With binary-encounter-Bethe (BEB) theory on G0W0 levels//ωB97X-D3(BJ), we obtain for gaseous Co(SiCl3)(CO) (name: carbonyl(trichlorosilyl)cobalt) (remark: not checked against measurements) a total electron-impact ionization cross section at 10 eV of 0.166 Å², a total electron-impact ionization cross section at 12 eV of 1.02 Å², a total electron-impact ionization cross section at 15 eV of 3.71 Å², a total electron-impact ionization cross section at 20 eV of 8.16 Å², a total electron-impact ionization cross section at 30 eV of 14.3 Å² and a total electron-impact ionization cross section at 50 eV of 19.3 Å².

Calculations on gaseous GaMe2(SH) (name: dimethyl(sulfanyl)gallium) with binary-encounter-Bethe (BEB) theory on G0W0 levels//ωB97X-D3(BJ) (remark: not checked against measurements) yield a total electron-impact ionization cross section at 10 eV of 0.0592 Å², a total electron-impact ionization cross section at 12 eV of 0.870 Å², a total electron-impact ionization cross section at 15 eV of 2.46 Å², a total electron-impact ionization cross section at 20 eV of 5.82 Å², a total electron-impact ionization cross section at 30 eV of 10.2 Å² and a total electron-impact ionization cross section at 50 eV of 13.4 Å².

With binary-encounter-Bethe (BEB) theory on G0W0 levels//ωB97X-D3(BJ), we obtain for gaseous SnH2(AsH3) (name: (arsine)dihydridotin) (remark: not checked against measurements) a total electron-impact ionization cross section at 10 eV of 0.795 Å², a total electron-impact ionization cross section at 12 eV of 2.03 Å², a total electron-impact ionization cross section at 15 eV of 3.95 Å², a total electron-impact ionization cross section at 20 eV of 6.98 Å², a total electron-impact ionization cross section at 30 eV of 10.2 Å² and a total electron-impact ionization cross section at 50 eV of 11.6 Å².

With binary-encounter-Bethe (BEB) theory on G0W0 levels//ωB97X-D3(BJ), we obtain for gaseous pyridazine (remark: not checked against measurements) a total electron-impact ionization cross section at 10 eV of 0.0580 Å², a total electron-impact ionization cross section at 12 eV of 0.522 Å², a total electron-impact ionization cross section at 15 eV of 1.69 Å², a total electron-impact ionization cross section at 20 eV of 4.16 Å², a total electron-impact ionization cross section at 30 eV of 8.04 Å² and a total electron-impact ionization cross section at 50 eV of 11.5 Å².

Calculations on gaseous MoCl4(PMe3)2 (name: tetrachlorobis(trimethylphosphine)molybdenum) with binary-encounter-Bethe (BEB) theory on G0W0 levels//ωB97X-D3(BJ) (remark: not checked against measurements) yield a total electron-impact ionization cross section at 10 eV of 0.638 Å², a total electron-impact ionization cross section at 12 eV of 2.97 Å², a total electron-impact ionization cross section at 15 eV of 9.30 Å², a total electron-impact ionization cross section at 20 eV of 21.0 Å², a total electron-impact ionization cross section at 30 eV of 36.3 Å² and a total electron-impact ionization cross section at 50 eV of 47.3 Å².

With binary-encounter-Bethe (BEB) theory on G0W0 levels//ωB97X-D3(BJ), we obtain for gaseous SnH3(hmds) (name: (bis(trimethylsilyl)amido)trihydridotin) (remark: not checked against measurements) a total electron-impact ionization cross section at 10 eV of 0.167 Å², a total electron-impact ionization cross section at 12 eV of 1.14 Å², a total electron-impact ionization cross section at 15 eV of 4.99 Å², a total electron-impact ionization cross section at 20 eV of 13.4 Å², a total electron-impact ionization cross section at 30 eV of 24.6 Å² and a total electron-impact ionization cross section at 50 eV of 32.6 Å².

Calculations on gaseous Zn(NHMe)2 (name: bis(methylamido)zinc) with binary-encounter-Bethe (BEB) theory on G0W0 levels//ωB97X-D3(BJ) (remark: not checked against measurements) yield a total electron-impact ionization cross section at 10 eV of 0.498 Å², a total electron-impact ionization cross section at 12 eV of 1.15 Å², a total electron-impact ionization cross section at 15 eV of 2.50 Å², a total electron-impact ionization cross section at 20 eV of 5.36 Å², a total electron-impact ionization cross section at 30 eV of 9.57 Å² and a total electron-impact ionization cross section at 50 eV of 13.3 Å².

Calculations on gaseous AlHBr (name: bromohydridoaluminium) with binary-encounter-Bethe (BEB) theory on G0W0 levels//ωB97X-D3(BJ) (remark: not checked against measurements) yield a total electron-impact ionization cross section at 10 eV of 0.260 Å², a total electron-impact ionization cross section at 12 eV of 0.830 Å², a total electron-impact ionization cross section at 15 eV of 2.42 Å², a total electron-impact ionization cross section at 20 eV of 4.72 Å², a total electron-impact ionization cross section at 30 eV of 7.16 Å² and a total electron-impact ionization cross section at 50 eV of 8.42 Å².

Calculations on gaseous Ga(tBu)3 (name: tris(tert-butyl)gallium) with binary-encounter-Bethe (BEB) theory on G0W0 levels//ωB97X-D3(BJ) (remark: not checked against measurements) yield a total electron-impact ionization cross section at 10 eV of 0.620 Å², a total electron-impact ionization cross section at 12 eV of 1.61 Å², a total electron-impact ionization cross section at 15 eV of 5.59 Å², a total electron-impact ionization cross section at 20 eV of 14.8 Å², a total electron-impact ionization cross section at 30 eV of 27.7 Å² and a total electron-impact ionization cross section at 50 eV of 37.8 Å².

With binary-encounter-Bethe (BEB) theory on G0W0 levels//ωB97X-D3(BJ), we obtain for gaseous Ge(hmds)2 (name: bis(bis(trimethylsilyl)amido)germanium) (remark: not checked against measurements) a total electron-impact ionization cross section at 10 eV of 0.665 Å², a total electron-impact ionization cross section at 12 eV of 2.85 Å², a total electron-impact ionization cross section at 15 eV of 9.51 Å², a total electron-impact ionization cross section at 20 eV of 24.4 Å², a total electron-impact ionization cross section at 30 eV of 44.5 Å² and a total electron-impact ionization cross section at 50 eV of 59.2 Å².

Calculations on gaseous GeMe3(acac) (name: (acetylacetonato)trimethylgermane) with binary-encounter-Bethe (BEB) theory on G0W0 levels//ωB97X-D3(BJ) (remark: not checked against measurements) yield a total electron-impact ionization cross section at 10 eV of 0.275 Å², a total electron-impact ionization cross section at 12 eV of 1.23 Å², a total electron-impact ionization cross section at 15 eV of 3.81 Å², a total electron-impact ionization cross section at 20 eV of 10.4 Å², a total electron-impact ionization cross section at 30 eV of 19.9 Å² and a total electron-impact ionization cross section at 50 eV of 27.7 Å².

With binary-encounter-Bethe (BEB) theory on Hartree-Fock orbitals with an ωB97M-V threshold, we obtain for gaseous RuBr(CO)3 (name: bromotricarbonylruthenium) (remark: not checked against measurements) a total electron-impact ionization cross section at 10 eV of 0.230 Å² and a total electron-impact ionization cross section at 12 eV of 1.04 Å².

With binary-encounter-Bethe (BEB) theory on G0W0 levels//ωB97X-D3(BJ), we obtain for gaseous CoCl2(thf) (name: dichloro(tetrahydrofuran)cobalt) (remark: not checked against measurements) a total electron-impact ionization cross section at 10 eV of 0.00443 Å², a total electron-impact ionization cross section at 12 eV of 0.621 Å², a total electron-impact ionization cross section at 15 eV of 2.83 Å², a total electron-impact ionization cross section at 20 eV of 7.14 Å², a total electron-impact ionization cross section at 30 eV of 13.8 Å² and a total electron-impact ionization cross section at 50 eV of 19.8 Å².

Calculations on gaseous Ga(SMe)3 (name: tris(methanethiolato)gallium) with binary-encounter-Bethe (BEB) theory on G0W0 levels//ωB97X-D3(BJ) (remark: not checked against measurements) yield a total electron-impact ionization cross section at 10 eV of 0.382 Å², a total electron-impact ionization cross section at 12 eV of 2.12 Å², a total electron-impact ionization cross section at 15 eV of 5.23 Å², a total electron-impact ionization cross section at 20 eV of 11.0 Å², a total electron-impact ionization cross section at 30 eV of 18.6 Å² and a total electron-impact ionization cross section at 50 eV of 23.9 Å².

Calculations on gaseous AsMe2(NHMe) (name: dimethyl(methylamino)arsine) with binary-encounter-Bethe (BEB) theory on Hartree-Fock orbitals with an ωB97M-V threshold (remark: not checked against measurements) yield a total electron-impact ionization cross section at 10 eV of 0.426 Å².

Calculations on gaseous W(O)Me2 (name: dimethyloxotungsten) with binary-encounter-Bethe (BEB) theory on Hartree-Fock orbitals with an ωB97M-V threshold (remark: not checked against measurements; a ground state's spin is unsure) yield a total electron-impact ionization cross section at 10 eV of 0.128 Å², a total electron-impact ionization cross section at 12 eV of 0.484 Å² and a total electron-impact ionization cross section at 15 eV of 1.49 Å².

Calculations on gaseous RuCpCl(CO)2 (name: dicarbonylchloro(cyclopentadienyl)ruthenium) with binary-encounter-Bethe (BEB) theory on G0W0 levels//ωB97X-D3(BJ) (remark: not checked against measurements) yield a total electron-impact ionization cross section at 10 eV of 0.548 Å², a total electron-impact ionization cross section at 12 eV of 2.04 Å², a total electron-impact ionization cross section at 15 eV of 4.79 Å², a total electron-impact ionization cross section at 20 eV of 10.2 Å², a total electron-impact ionization cross section at 30 eV of 18.5 Å² and a total electron-impact ionization cross section at 50 eV of 25.4 Å².

With binary-encounter-Bethe (BEB) theory on G0W0 levels//ωB97X-D3(BJ), we obtain for gaseous Ti(NHMe)(OMe)3 (name: trimethoxo(methylamido)titanium) (remark: not checked against measurements) a total electron-impact ionization cross section at 10 eV of 0.185 Å², a total electron-impact ionization cross section at 12 eV of 1.19 Å², a total electron-impact ionization cross section at 15 eV of 3.33 Å², a total electron-impact ionization cross section at 20 eV of 8.59 Å², a total electron-impact ionization cross section at 30 eV of 16.2 Å² and a total electron-impact ionization cross section at 50 eV of 22.8 Å².

Calculations on gaseous Zn(SMe)2 (name: bis(methanethiolato)zinc) with binary-encounter-Bethe (BEB) theory on G0W0 levels//ωB97X-D3(BJ) (remark: not checked against measurements) yield a total electron-impact ionization cross section at 10 eV of 0.387 Å², a total electron-impact ionization cross section at 12 eV of 1.64 Å², a total electron-impact ionization cross section at 15 eV of 3.80 Å², a total electron-impact ionization cross section at 20 eV of 7.70 Å², a total electron-impact ionization cross section at 30 eV of 13.0 Å² and a total electron-impact ionization cross section at 50 eV of 16.9 Å².

With binary-encounter-Bethe (BEB) theory on G0W0 levels//ωB97X-D3(BJ), we obtain for gaseous SnClBr (name: bromochlorotin) (remark: not checked against measurements) a total electron-impact ionization cross section at 10 eV of 0.0118 Å², a total electron-impact ionization cross section at 12 eV of 0.773 Å², a total electron-impact ionization cross section at 15 eV of 3.05 Å², a total electron-impact ionization cross section at 20 eV of 6.29 Å², a total electron-impact ionization cross section at 30 eV of 10.0 Å² and a total electron-impact ionization cross section at 50 eV of 12.2 Å².

With binary-encounter-Bethe (BEB) theory on G0W0 levels//ωB97X-D3(BJ), we obtain for gaseous In(iPr)3 (name: triisopropylindium) (remark: not checked against measurements) a total electron-impact ionization cross section at 10 eV of 0.786 Å², a total electron-impact ionization cross section at 12 eV of 1.70 Å², a total electron-impact ionization cross section at 15 eV of 5.15 Å², a total electron-impact ionization cross section at 20 eV of 12.5 Å², a total electron-impact ionization cross section at 30 eV of 22.9 Å² and a total electron-impact ionization cross section at 50 eV of 31.1 Å².

Calculations on gaseous PtO(OH)2 (name: dihydroxooxoplatinum) with binary-encounter-Bethe (BEB) theory on G0W0 levels//ωB97X-D3(BJ) (remark: not checked against measurements) yield a total electron-impact ionization cross section at 10 eV of 0.0404 Å², a total electron-impact ionization cross section at 12 eV of 0.316 Å², a total electron-impact ionization cross section at 15 eV of 1.35 Å², a total electron-impact ionization cross section at 20 eV of 3.65 Å², a total electron-impact ionization cross section at 30 eV of 7.09 Å² and a total electron-impact ionization cross section at 50 eV of 10.3 Å².

Calculations on gaseous VO(OMe) (name: methoxooxovanadium) with binary-encounter-Bethe (BEB) theory on G0W0 levels//ωB97X-D3(BJ) (remark: not checked against measurements) yield a total electron-impact ionization cross section at 10 eV of 0.113 Å², a total electron-impact ionization cross section at 12 eV of 0.588 Å², a total electron-impact ionization cross section at 15 eV of 1.81 Å², a total electron-impact ionization cross section at 20 eV of 4.04 Å², a total electron-impact ionization cross section at 30 eV of 7.14 Å² and a total electron-impact ionization cross section at 50 eV of 9.89 Å².

Calculations on gaseous LaCl2(NHtBu) (name: (tert-butylamido)dichlorolanthanum) with binary-encounter-Bethe (BEB) theory on Hartree-Fock orbitals with an ωB97M-V threshold (remark: not checked against measurements) yield a total electron-impact ionization cross section at 10 eV of 0.241 Å², a total electron-impact ionization cross section at 12 eV of 0.750 Å², a total electron-impact ionization cross section at 15 eV of 3.50 Å², a total electron-impact ionization cross section at 20 eV of 8.90 Å², a total electron-impact ionization cross section at 30 eV of 16.3 Å² and a total electron-impact ionization cross section at 50 eV of 22.6 Å².

With binary-encounter-Bethe (BEB) theory on G0W0 levels//ωB97X-D3(BJ), we obtain for gaseous Hf(vinyl)(NMe2)3 (name: tris(dimethylamido)(vinyl)hafnium) (remark: not checked against measurements) a total electron-impact ionization cross section at 10 eV of 1.13 Å², a total electron-impact ionization cross section at 12 eV of 3.06 Å², a total electron-impact ionization cross section at 15 eV of 6.83 Å², a total electron-impact ionization cross section at 20 eV of 15.0 Å², a total electron-impact ionization cross section at 30 eV of 26.5 Å² and a total electron-impact ionization cross section at 50 eV of 35.5 Å².

Calculations on gaseous WS2 (name: tungsten disulfide) with binary-encounter-Bethe (BEB) theory on G0W0 levels//ωB97X-D3(BJ) (remark: not checked against measurements; a ground state's spin is unsure) yield a total electron-impact ionization cross section at 10 eV of 0.361 Å², a total electron-impact ionization cross section at 12 eV of 1.68 Å², a total electron-impact ionization cross section at 15 eV of 4.43 Å², a total electron-impact ionization cross section at 20 eV of 7.83 Å², a total electron-impact ionization cross section at 30 eV of 11.8 Å² and a total electron-impact ionization cross section at 50 eV of 14.0 Å².

Calculations on gaseous Ta(NtBu)(OH)3 (name: (tert-butylimido)trihydroxotantalum) with binary-encounter-Bethe (BEB) theory on G0W0 levels//ωB97X-D3(BJ) (remark: not checked against measurements) yield a total electron-impact ionization cross section at 10 eV of 0.196 Å², a total electron-impact ionization cross section at 12 eV of 0.796 Å², a total electron-impact ionization cross section at 15 eV of 3.29 Å², a total electron-impact ionization cross section at 20 eV of 8.70 Å², a total electron-impact ionization cross section at 30 eV of 16.4 Å² and a total electron-impact ionization cross section at 50 eV of 23.0 Å².

Calculations on gaseous ZnMe(vinyl) (name: methyl(vinyl)zinc) with binary-encounter-Bethe (BEB) theory on G0W0 levels//ωB97X-D3(BJ) (remark: not checked against measurements) yield a total electron-impact ionization cross section at 10 eV of 0.0440 Å², a total electron-impact ionization cross section at 12 eV of 0.657 Å², a total electron-impact ionization cross section at 15 eV of 1.91 Å², a total electron-impact ionization cross section at 20 eV of 4.34 Å², a total electron-impact ionization cross section at 30 eV of 7.86 Å² and a total electron-impact ionization cross section at 50 eV of 10.8 Å².

Calculations on gaseous GeCl2(NHMe2) (name: dichloro(dimethylamine)germanium) with binary-encounter-Bethe (BEB) theory on G0W0 levels//ωB97X-D3(BJ) (remark: not checked against measurements) yield a total electron-impact ionization cross section at 10 eV of 0.188 Å², a total electron-impact ionization cross section at 12 eV of 1.11 Å², a total electron-impact ionization cross section at 15 eV of 3.65 Å², a total electron-impact ionization cross section at 20 eV of 8.13 Å², a total electron-impact ionization cross section at 30 eV of 14.3 Å² and a total electron-impact ionization cross section at 50 eV of 18.9 Å².

Calculations on gaseous As(SiH3) (name: (silyl)arsenic) with binary-encounter-Bethe (BEB) theory on G0W0 levels//ωB97X-D3(BJ) (remark: not checked against measurements) yield a total electron-impact ionization cross section at 10 eV of 0.166 Å², a total electron-impact ionization cross section at 12 eV of 0.985 Å², a total electron-impact ionization cross section at 15 eV of 2.57 Å², a total electron-impact ionization cross section at 20 eV of 4.94 Å², a total electron-impact ionization cross section at 30 eV of 7.81 Å² and a total electron-impact ionization cross section at 50 eV of 9.23 Å².

Calculations on gaseous CrOBr (name: bromooxochromium) with binary-encounter-Bethe (BEB) theory on Hartree-Fock orbitals with an ωB97M-V threshold (remark: not checked against measurements; its ionization threshold is unsure) yield a total electron-impact ionization cross section at 10 eV of 0.0290 Å² and a total electron-impact ionization cross section at 12 eV of 0.419 Å².

Calculations on gaseous As4 (name: tetraarsenic) with binary-encounter-Bethe (BEB) theory on G0W0 levels//ωB97X-D3(BJ) (remark: not checked against measurements) yield a total electron-impact ionization cross section at 10 eV of 0.823 Å², a total electron-impact ionization cross section at 12 eV of 3.37 Å², a total electron-impact ionization cross section at 15 eV of 6.85 Å², a total electron-impact ionization cross section at 20 eV of 11.2 Å², a total electron-impact ionization cross section at 30 eV of 15.9 Å² and a total electron-impact ionization cross section at 50 eV of 17.9 Å².